DFT results

Within DFT (r2SCAN), the (010) surface plane of Ni3B (space group #62) (ISPIN = 1) is found to have a work function of 4.29 eV. The (001) surface plane of V2O4(SeO3) (space group #19) was studied in DFT (r2SCAN), where its ionization potential equals 8.00 eV.